Calculated properties

## orthorhombic CoLaO<sub>3</sub> (#62), (1 0 0) face, 5.3 Å film
r2SCAN results
γ<sub>surf</sub>: 1.40 J/m2

## Y5ScN6 (C2/m), (010) surface, 15.3 Å film
r2SCAN+rVV10 results
γ<sub>surf</sub>: 2.55 J/m2

## tetragonal FeSb<sub>2</sub>O<sub>6</sub> (#136), (1 0 0) face, 4.7 Å film
HSE06 results
remark: doubtful: it includes the strain energy of another functional's geometry
γ<sub>surf</sub>: 1.29 J/m2

## Pb5CdSe6 (C2/m), (010) surface, 19.1 Å film
LDA results
remark: doubtful: it includes the strain energy of another functional's geometry
γ<sub>surf</sub>: 0.60 J/m2

## tetragonal Ti<sub>2</sub>Zr<sub>2</sub>HfN<sub>5</sub> (#107), (1 1 0) face, 6.6 Å film
PBEsol results
γ<sub>surf</sub>: 1.50 J/m2

## ScNiP (Pnma), (010) surface, 3.7 Å film
r2SCAN results
γ<sub>surf</sub>: 1.99 J/m2

## trigonal SrBa<sub>2</sub>Sb<sub>2</sub> (#164), (10-10) face, 9.9 Å film
HSE06 results
remark: doubtful: it includes the strain energy of another functional's geometry
γ<sub>surf</sub>: 0.72 J/m2

## tetragonal Al<sub>3</sub>Ru<sub>4</sub>Mo (#139), (1 0 0) face, 4.2 Å film
r2SCAN results
γ<sub>surf</sub>: 2.60 J/m2